Simulation summary

t-HfO2 (101) slab in vacuum (P42/nmc, 5 cation layers), hkl in the 3.6 × 3.6 × 5.2 Å cell setting, 1 HCl/45 Å² adsorbed on each face
functional: r2SCAN+rVV10
remark: not checked against measurements
mean cation–anion bond length in cation layer 1 (numbered from the surface, average of the two faces): 2.140 angstrom
mean cation–anion bond length in cation layer 2 (numbered from the surface, average of the two faces): 2.143 angstrom
mean cation–anion bond length in cation layer 3 (numbered from the surface, average of the two faces): 2.146 angstrom

a free-standing (111) film of 5 cation layers cut from monoclinic (P21/c) ZrO2, with 1 × (O replaced by 2 F) on each face per 49 Å² cell
functional: r2SCAN+rVV10
remark: not checked against measurements
mean cation–anion bond length in cation layer 1 (numbered from the surface, average of the two faces): 2.115 angstrom
mean cation–anion bond length in cation layer 2 (numbered from the surface, average of the two faces): 2.143 angstrom
mean cation–anion bond length in cation layer 3 (numbered from the surface, average of the two faces): 2.143 angstrom